DFT results

formula, space group, case, theory, remark, formation energy E_f [eV]
B2 IrGa, -, "neutral gallium-on-iridium antisite (GaIr), 32-atom cell, Ir-rich", PBEsol, doubtful, 2.78
β-PbO, "Pbcm, orthorhombic", "neutral interstitial copper (Cu_i), 32-atom cell, Pb-rich", r²SCAN, doubtful: it includes the strain energy of another functional's geometry, 2.47
tetragonal WMo3, "P4/mmm, tetragonal", "neutral molybdenum-on-tungsten antisite (MoW), 32-atom cell, W-rich", PET-OMat-S (machine-learned potential), -, 0.04
cubic CuGaAl4O8, "F-43m, cubic", "neutral interstitial lithium (Li_i), 28-atom cell, from the pure elements", r²SCAN, doubtful: it includes the strain energy of another functional's geometry, 1.73
rhombohedral TiNbRu4Al2, "R-3m, rhombohedral", "neutral ruthenium-site vacancy (VRu) (next to 4 Al, 3 Nb and 1 Ti), 32-atom cell, from the pure elements", PET-OMat-S (machine-learned potential), -, 2.29
trigonal GaAlP2, "P3m1, trigonal", "neutral gallium-site vacancy (VGa), 36-atom cell, from the pure elements", PBEsol, doubtful, 4.37
cubic Nb6BiSb, "Pm-3, cubic", "neutral niobium-on-antimony antisite (NbSb), 32-atom cell, from the pure elements", PET-OMAD-S (machine-learned potential), -, 1.36
hexagonal In2Bi, "P-6m2, hexagonal", "neutral bismuth-on-indium antisite (BiIn) (14-fold site), 27-atom cell, Bi-rich", r²SCAN, doubtful: it includes the strain energy of another functional's geometry, 0.45